Q: What does r²SCAN give for a Ga atom (bonded to 5 O; 2.78 Å from the defect) at interstitial H (charge -1; as H on metal; nearest metals In at 1.9 Å, In at 2.0 Å, Ga at 2.8 Å, Ga at 3.0 Å and In at 3.3 Å) in a-In–Ga–Zn–O with cation ratio In:Ga:Zn = 2:2:1 (remark: not checked against measurements; a learned potential made the glass; usually not the lowest form at this charge; without the cell's charged background, about 0.2 eV higher per unit of positive charge; with the core hole its sign may differ)?
A: The initial-state Ga 1s binding energy relative to the average for gallium in the defect-free film is -0.14 eV and the initial-state Ga 1s core-level shift (CLS) from the same atom's binding energy in the pristine structure is 0.05 eV.

Q: What does RPBE ΔSCF on r2SCAN+rVV10 geometries give for an N atom (in C6H6N; bonded to H and C, and to 2 W of the surface) of the adsorbed product of the step aniline → NHPh* + H* (aniline dissociates at a bond to H) on bare W(110) surface (adsorption density 0.88 nm⁻²) (remark: not checked against measurements; the product may have lower forms)?
A: The core-level N 1s binding-energy shift (relative to N bonded to 2 H and C in gaseous aniline, after adding the adsorbate-free surface's work function) is -1.97 eV.

Q: What does transition-state theory with Eckart tunneling on PW6B95-D3(BJ)//ωB97X-D3(BJ) give for the gas-phase reaction of Ta((CH<sub>3</sub>)<sub>3</sub>CN)(N(CH<sub>3</sub>)<sub>2</sub>)3 with N<sub>2</sub>H<sub>4</sub> to form the addition product Ta((CH<sub>3</sub>)<sub>3</sub>CNH)(N(CH<sub>3</sub>)<sub>2</sub>)3(NH<sub>2</sub>NH) (remark: not checked against measurements; may be far slower at low pressure)?
A: The base-10 logarithm of the limiting high-pressure rate constant k<sub>∞</sub> in cm³ molecule⁻¹ s⁻¹ at 100 °C is -22.5, the base-10 logarithm of the limiting high-pressure rate constant k<sub>∞</sub> in cm³ molecule⁻¹ s⁻¹ at 200 °C is -21.0, the base-10 logarithm of the limiting high-pressure rate constant k<sub>∞</sub> in cm³ molecule⁻¹ s⁻¹ at 300 °C is -19.9 and the base-10 logarithm of the limiting high-pressure rate constant k<sub>∞</sub> in cm³ molecule⁻¹ s⁻¹ at 400 °C is -19.1.

Task: estimate the r2SCAN-D4//PBE0-D3(BJ) result for the gas-phase reaction CH3N(CH3)CH2CHNCH3 → HN(CH3)2 + CH2CHNCH2 (remark: not checked against measurements).
Answer: reaction enthalpy at 298 K 81.8 kJ/mol